DFT results

amorphous-phase GeSe2, one NH3 molecule, at one cell's bottleneck, centred 2 Å from the nearest atom of the undisturbed glass, closest contact H to Se 2.40 Å by PBE0-D3(BJ) on r2SCAN+rVV10 geometries (remark: not checked against measurements; a learned potential made the glass; a lower path may be missing; counted from a lower form of the glass; the top is approximate, as no saddle converged) → migration energy Em (deepest site to the peak of the lowest-barrier path across the glass) 0.91 eV